According to HSE, Ag2BeGeS4 (No. 121) has a mean atomic volume of 19.9 Å3/atom.